DFT results

## tetragonal Li5PS (#123)
HSE06 results
calculated E_gap: 2.1 eV

## rhombohedral La2TiInO6 (#148)
CAM-B3LYP results
calculated E_gap: 6.0 eV